First-principles data

Formula; Symmetry; Method; Remark; Magnetic moment [μB per atom]
TaFe6Si6; P6/mmm; PBEsol; not the ground state; 0.5
BiRuO3; R3m, no. 160; PBE; -; 0.1